* SiO<sub>2</sub>-covered Si(110) capped with HfO<sub>2</sub>, Si dangling bond (backed by three Si, a centre of the Pb family) near the interface, 0.6 Å into the Si from interface 4, the lower (110) face of Si against SiO2, total charge 0, reaction: Si• + H2 → Si-H + H: r2SCAN+rVV10 (remark: one path at one site in one model; the released atom ends up bonded, not free; the same calculation in HSE06 missed its lab check) forward activation energy 0.88 eV, reverse barrier 0.83 eV, E<sub>FS</sub> − E<sub>IS</sub> 0.05 eV
* near-interface Al-O bond in amorphous Al<sub>2</sub>O<sub>3</sub>/β-Ga<sub>2</sub>O<sub>3</sub>(-201), 1.1 Å into the amorphous Al2O3 from interface 2, total charge 0, reaction: Al-O + H2 → Al-H + H-O: RPBE (remark: one path at one site in one model; not checked against measurements) forward activation energy 1.20 eV, reverse barrier 0.03 eV, E<sub>FS</sub> − E<sub>IS</sub> 1.17 eV
* unsaturated bond on a C atom bonded to three Si atoms, close to the interface of SiO<sub>2</sub> on 4H-SiC(1-100), 1.2 Å into the 4H-SiC from interface 2, total charge 0, reaction: C• + H2 → C-H + H: LC-ωPBE (remark: one path at one site in one model; the same calculation in HSE06 missed its lab check) forward activation energy 0.83 eV, reverse barrier 0.81 eV, E<sub>FS</sub> − E<sub>IS</sub> 0.01 eV
* missing O atom near the interface of amorphous ZrO<sub>2</sub> with amorphous Al<sub>2</sub>O<sub>3</sub>, 5.4 Å into the amorphous ZrO2 from interface 1, total charge +2, reaction: H in the O vacancy + H on a nearby anion → the vacancy + H2: r2SCAN (remark: one path at one site in one model; not checked against measurements) forward activation energy 0.40 eV, reverse barrier 0.53 eV, E<sub>FS</sub> − E<sub>IS</sub> -0.13 eV
* an O vacancy near the interface of HfO2 on GaN(0001), 3.0 Å into the amorphous HfO2 from interface 1, the Ga face, (0001), of GaN against HfO2, total charge +1, reaction: H in the O vacancy → the vacancy + H on a nearby anion: HSE06 (remark: one path at one site in one model; not checked against measurements) forward activation energy 2.96 eV
* ordinary Si–N bond near the interface between the Si<sub>3</sub>N<sub>4</sub> film and the polar surfaces of Al<sub>0.25</sub>Ga<sub>0.75</sub>N, 1.1 Å into the amorphous Si3N4 from interface 2, the N face, (000-1), of Al0.25Ga0.75N against Si3N4, total charge 0, reaction: Si-N + H2O → Si-OH + H-N: RPBE (remark: one path at one site in one model; the bonds that change differ from those named; an end point may not be fully relaxed; may include a change elsewhere in the stack; more than one step, with one saddle converged; not checked against measurements) forward activation energy 2.00 eV
* intact Al–O bond close to the Al<sub>2</sub>SiO<sub>5</sub>/GaN(0001) interface, 1.4 Å into the amorphous Al2SiO5 from interface 1, the Ga face, (0001), of GaN against Al2SiO5, total charge 0, reaction: among the atoms of Al-O + HF, a step that breaks O-H, O-Al, O-Al, Al-F, Al-O and Al-F and forms O-H, Al-O, Al-F and Al-O: HISS (remark: one path at one site in one model; a more direct path may be much lower; an end point may not be fully relaxed; more than one step, with one saddle converged; not checked against measurements) forward activation energy 1.24 eV
* unsaturated Ga bond with As_2O back-bonds near the interface of Al<sub>2</sub>O<sub>3</sub> on cation-terminated In<sub>0.5</sub>Ga<sub>0.5</sub>As(001), 0.5 Å into the In0.5Ga0.5As from interface 2, the lower cation-terminated (001) face of In0.5Ga0.5As against Al2O3, total charge 0, reaction: Ga-F + H2O → Ga-OH + HF: r2SCAN (remark: one path at one site in one model; an end point may not be fully relaxed; more than one step, with one saddle converged; the path dips below its start; not checked against measurements) forward activation energy 0.48 eV
* near-interface N dangling bond with two N-Si back bonds in a nitrided-SiO<sub>2</sub>/Si(110) stack, 0.3 Å into the amorphous SiO2 from interface 2, total charge 0, reaction: N-H → bare N + H on a nearby anion: HISS (remark: one path at one site in one model; not checked against measurements) forward activation energy 2.50 eV
* O vacancy near the interface of an amorphous SiO<sub>2</sub> layer on a MoS<sub>2</sub> monolayer, 8.0 Å into the amorphous SiO2 from interface 1, total charge 0, reaction: Si-Si + H2 → Si-H + H-Si: r2SCAN+rVV10 (remark: one path at one site in one model; may include a change elsewhere in the stack; not checked against measurements) forward activation energy 2.11 eV, reverse barrier 3.03 eV, E<sub>FS</sub> − E<sub>IS</sub> -0.92 eV
* an N dangling bond (backed by two Si) near the interface of nitrided SiO2 on Si0.75Ge0.25(110) strained to Si, 0.3 Å into the amorphous SiO2 from interface 2, total charge 0, reaction: N-H + H′2 → N-H′ + HH′: HISS (remark: one path at one site in one model; the same calculation in HSE06 missed its lab check) forward activation energy 3.36 eV, reverse barrier 3.36 eV, E<sub>FS</sub> − E<sub>IS</sub> 0.00 eV
* a Ge dangling bond (backed by three Ge) near the interface of SiO2 on Ge(001), 1.1 Å into the Ge from interface 2, total charge 0, reaction: Ge• + H2O → Ge-OH + H: LC-ωPBE (remark: one path at one site in one model; the released atom ends up bonded, not free; a higher saddle may be missing; not checked against measurements) forward activation energy 1.74 eV, reverse barrier 0.76 eV